DFT results

| Crystal | Symmetry | Method | Formation energy referenced to the Cmcm phases of ZrSe5 and HfSe5 [meV per atom] |
|---|---|---|---|
| HfZrSe10 | Amm2 | r2SCAN+D3(BJ) | 0.072 |